Calculated properties

a-InGaZnO4 (cooling rate 270 K/ps), O atom (bonded to 2 In and 1 Zn at 1.92 to 2.09 Å), melt-quench model no. 5, without defects; DFT-r2SCAN (remark: such values missed their lab check; a learned potential made the glass); C_Q(¹⁷O): 5.30 MHz; quadrupolar asymmetry parameter ηQ: 0.30